formula  space group  case  theory  remark  result
hexagonal Cu1 La1 Sn1  P6₃/mmc, #194  after r2SCAN structural relaxation  LAK + Boltzmann transport with a constant relaxation time  the same calculation in r2SCAN missed its lab check on Hall coefficients for a constant mean free path; the mean Hall coefficient's sign depends on the scattering that is assumed; so anisotropic that a polycrystal's value can lie far from the mean  weak-field ordinary Hall coefficient at 295 K with the magnetic field along the a axis 25.9 ×10⁻¹⁰ m³/C; low-field ordinary RH (295 K, H ∥ c) 29.3 ×10⁻¹⁰ m³/C; orientation-averaged normal Hall coefficient at 295 K (low field, negative for n-type conduction) 27.0 ×10⁻¹⁰ m³/C
loss of one H atom from adsorbed C₂H₄ to the Rh(211) surface, leaving CH₂CH* and H*  -  -  harmonic transition-state theory on r2SCAN+rVV10//rev-vdW-DF2  the same calculation in rev-vdW-DF2 missed its lab check on barriers; the slab's lower magnetic state isn't used  decadic logarithm of the forward rate coefficient in s⁻¹ at 200 °C 9.2; decadic logarithm of the forward rate coefficient in s⁻¹ at 300 °C 9.8; decadic logarithm of the forward rate coefficient in s⁻¹ at 400 °C 10.3; log10(k_rev/s⁻¹) at 300 °C, per site at unit coverages 8.6; log₁₀ of the surface reaction probability per collision from the gas phase at 300 °C 0.0